First-principles data

When interstitial H in a-InGaZnO4 at a reduced density of 4.75 g/cm³ (EF = E_CBM, μ = ½E(H2)) is calculated with HSE06 (remark: a learned potential made the glass; not checked against measurements), the formation energy spread (1σ) over sites at charge +1 is 0.24 eV and the σ(E_form) over sites (q = -1, hydride only at q = -1) is 0.35 eV.